Calculated properties

## CuB2S4O16 in P-1, (110) surface, ending in O over O, SO (out of SO2), O (out of SO2), O, B, S and 2 O, from the bulk band edges
DFT-HSE06 results
ionisation energy: 10.9 eV

## TeO3 in R-3c, (0001) surface, ending in half a plane of O over Te, from the bulk band edges
DFT-r2SCAN results
ionisation energy: 9.1 eV